Calculated properties

Crystal, Symmetry, System, Method, Remark, Result
intermetallic RuPtNi₂, I-4m2, -, GGA-PBEsol, -, formation enthalpy 0.0 eV atom⁻¹
TaNbSn2S4Se4, P-1, -, HSE06+D3(BJ), -, formation enthalpy -0.7 eV atom⁻¹
intermetallic Ti₂Pt₁₂ZnGa, I4/mmm, -, r²SCAN, -, formation enthalpy -0.7 eV atom⁻¹
zirconium gallium selenide (ZrGaSe), P4/nmm, "P_Se defect, 1/8 substitution", SCAN, -, density of states within about 0.4 eV of the Fermi energy 0.403 states/eV per atom
manganese aluminum silicide (Mn₂Al₃Si₂), Cm, "v_Al[0] defect (site 3 of 3), 35-atom supercell, elemental reference states", r²SCAN, -, formation energy 1.4 eV
Sc₅GeS₄ (110), I4/m, 11.7 Å thick film, PET-OMat-S (machine-learned potential), -, surface energy per unit area 0.8 J m⁻²
SrVP₂O₈, C2/m, "Va_Sr[0] defect, 48-atom supercell, elemental reference states", HSE06, doubtful: it includes the strain energy of another functional's geometry, formation energy 10.5 eV
intermetallic Pt₂Ag, -, "slab cut parallel to the (11-20) plane, ~12 Å thick ({110} of the parent cubic lattice), outermost Ag replaced by Li", HSE06, -, density of states within about 0.2 eV of the Fermi energy 0.712 states/eV per atom
calcium silver bismuth antimonide (Ca₄Ag₄BiSb₃), Pm, -, GGA-PBEsol, -, cell volume per atom 24 Å^3/atom
hafnium tantalum tungsten carbide (Hf₂Ta₂WC₅), R-3m, -, r2SCAN-L, -, density of states within about 0.4 eV of the Fermi energy 0.282 states/eV per atom
intermetallic AuGa, -, "slab cut parallel to the (10-10) plane, roughly 10 angstroms thick", HSEsol+SOC, -, density of states within about 0.2 eV of the Fermi energy 0.357 states/eV per atom
intermetallic CoPd (0001), R-3m, 8.4 Å thick film, r²SCAN, -, magnetic moment per atom 1.1 μB per atom